crystal  space group  method  mixing energy relative to InGaN₂ and InGaAs₂ in the P4̄m2 structure [meV atom⁻¹]
In2Ga2As3N  Fmm2  DFT-PBE  93.22